Computed values

| formula | symmetry | method | magnetic moment [μ_B/atom] |
|---|---|---|---|
| ScFe5 | P6/mmm | GGA-PBEsol | 1.5 |